Q: What does r2SCAN meta-GGA give for the $\mathrm{Al_{Ga}}$-$\mathrm{N_{i}}$ complex in α-GaN (charge +1, Cs symmetry, local vibrational mode: the 2nd highest of 6, mainly a stretch of N-Al) (remark: may lie within the host's longitudinal optical band)?
A: The harmonic ¹⁴N → ¹⁵N isotope shift for an N atom 1.85 Å from the defect Al atom is -6.9 cm⁻¹.